Calculated properties

Task: estimate the r2SCAN-L result for MoRh2Zn (space group Pmmm).
Answer: N(E) within ~0.2 eV of EF 0.730 states/eV per atom and Fermi-surface average of vF 4.393 10⁵ m/s

Q: What does vdW-DF3-opt2 give for Mo3S3Se2Te (space group P3m1)?
A: The N(E) within ~0.2 eV of EF is 0.420 states/eV per atom.

Task: estimate the DFT-PBEsol result for Zr2NbSb (space group Ama2).
Answer: N(E) within ~0.2 eV of EF 1.367 states/eV per atom, shear modulus (VRH average) 25.65 GPa, aggregate Young's modulus Y (VRH) 72.29 GPa, Poisson's ratio (Hill) 0.409, polycrystalline longitudinal sound velocity 4.509 km/s and transverse acoustic velocity vT in polycrystalline form 1.769 km/s

Q: What does DFT-PBEsol give for Al4AsSe3 (space group I4/mmm) (in the Al4AsS3 lattice)?
A: The N(E) within ~0.2 eV of EF is 0.289 states/eV per atom.

Task: estimate the OFR2 result for SrYIn4 (space group I-4m2).
Answer: N(E) within ~0.2 eV of EF 0.589 states/eV per atom

Task: estimate the SG4 result for HfPd5Zn (space group P4/mmm).
Answer: N(E) within ~0.2 eV of EF 0.564 states/eV per atom

Q: What does DFT-HSE06 give for La2RhCuC (space group P4/mmm)?
A: The N(E) within ~0.2 eV of EF is 0.348 states/eV per atom, the shear modulus (VRH average) is 41.73 GPa, the aggregate Young's modulus Y (VRH) is 109.1 GPa, the stiffness matrix element C11 is 169.5 GPa, the stiffness matrix element C12 is 38.95 GPa and the stiffness matrix element C13 is 36.29 GPa.

Task: estimate the rev-vdW-DF2 result for Cu2SnTe3 (space group Imm2).
Answer: N(E) within ~0.2 eV of EF 0.236 states/eV per atom

Task: estimate the DFT (LDA) result for NiAgIn4 (space group P4/mmm) (at 3 GPa).
Answer: N(E) within ~0.2 eV of EF 0.371 states/eV per atom

Q: What does rSCAN give for HfNbV2C4 (space group P2/m)?
A: The N(E) within ~0.2 eV of EF is 0.452 states/eV per atom.

Task: estimate the DFT-HSE06 result for HfTi2NbN4 (space group Pmm2).
Answer: N(E) within ~0.2 eV of EF 0.390 states/eV per atom

Task: estimate the PBEsol+SOC result for TiNbMoCu (space group F-43m).
Answer: N(E) within ~0.2 eV of EF 1.005 states/eV per atom

Task: estimate the DFT-r2SCAN result for Hf3AlN2 (space group Immm).
Answer: N(E) within ~0.2 eV of EF 0.282 states/eV per atom

Q: What does DFT-r2SCAN give for SnGe4 (space group R3m) (at 6 GPa)?
A: The N(E) within ~0.2 eV of EF is 0.023 states/eV per atom.

Task: estimate the DFT-HSE06 result for Ba2CuNiGe6 (space group Amm2) (at 8 GPa).
Answer: N(E) within ~0.2 eV of EF 0.254 states/eV per atom

Q: What does DFT-PBEsol give for TiIrRhCd (space group F-43m)?
A: The N(E) within ~0.2 eV of EF is 0.237 states/eV per atom, the Fermi-surface average of vF is 3.807 10⁵ m/s, the shear modulus (VRH average) is 71.73 GPa, the aggregate Young's modulus Y (VRH) is 193.6 GPa, the Poisson's ratio (Hill) is 0.349 and the polycrystalline longitudinal sound velocity is 4.976 km/s.